Compound	System	Functional	Remark	BDE(0 K) [eV]
the gas-phase dissociation SnH2(OH) → SnH2 + OH	-	CCSD(T)//ωB97X-D3(BJ)	not checked against measurements	2.73
removal of one chlorine atom from an isolated CH3Cl molecule to leave CH3	-	PBE0-D3(BJ)//ωB97X-D3(BJ)	not checked against measurements	3.54
Ag(PH3) → Ag + PH3 (gas phase)	-	CCSD(T)//ωB97X-D3(BJ)	not checked against measurements	0.18
the gas-phase dissociation FeF3 → FeF2 + F	-	B2GP-PLYP-D3(BJ)//ωB97X-D3(BJ)	not checked against measurements	3.36
gas-phase dissociation GeMe3(CH2Ph) → GeMe2(CH2Ph) + CH3	-	PBE0-D3(BJ)//ωB97X-D3(BJ)	not checked against measurements	3.31
gas-phase dissociation HNEtMe → CH2NHMe + CH3	parent molecule: ethylmethylamine	PBE0-D3(BJ)//ωB97X-D3(BJ)	not checked against measurements	3.34
the gas-phase dissociation C2HF5 → CF3 + CHF2	parent molecule: pentafluoroethane	ωB97M-V//ωB97X-D3(BJ)	not checked against measurements	4.13
gas-phase dissociation AlBr3(NHMe2) → AlBr2(NHMe2) + Br	-	ωB97M-V//ωB97X-D3(BJ)	not checked against measurements	4.65
the gas-phase dissociation In(SiH3)3 → In(SiH3)2 + SiH3	-	r²SCAN-D4//ωB97X-D3(BJ)	not checked against measurements	2.40
the gas-phase dissociation Sn(OAc) → Sn + OAc	-	B2GP-PLYP-D3(BJ)//ωB97X-D3(BJ)	not checked against measurements; an atom's spin-orbit lowering may be too small	4.05
the gas-phase dissociation YMeCl2 → YMeCl + Cl	-	ωB97M-V//ωB97X-D3(BJ)	not checked against measurements	5.41
gas-phase dissociation PH2(OtBu) → PH(OtBu) + H	-	B2GP-PLYP-D3(BJ)//ωB97X-D3(BJ)	not checked against measurements	3.14